rocksalt magnesium selenide [Fm-3m], neutral copper in an interstitial position, 54-atom supercell, Se-rich conditions by PET-OMat-S (machine-learned potential) -> formation enthalpy 1.50 eV
MgGa3 [P63/mmc], neutral hydrogen in an interstitial position, 24-atom supercell, Mg-rich conditions by PET-MAD-S 1.6 (machine-learned potential) -> formation enthalpy 0.42 eV
CoNi2Al3 [P-3m1], (10-10) surface, 7.0 Å film by PBEsol -> DOS within ~0.2 eV of EF 0.594 states/eV per atom
In2Ga2S3Se [P3m1] by PBE+D3(BJ) -> length of lattice vector a 3.764 Å, cell parameter along the c axis 16.08 Å